β-Si3N4, (B_Si–C_Si) defect complex, total spin moment of 1 μB in the -2 charge state and 0 μB in the -3 charge state by DD-r2SCAN (remark: the pair isn't bound at some charges; such values missed their lab check) -> E(q = -2, R_eq of q = -3) − E(q = -2, R_eq of q = -2) 2.76 eV, E(q = -3, R_eq of q = -2) − E(q = -3, R_eq of q = -3) 2.08 eV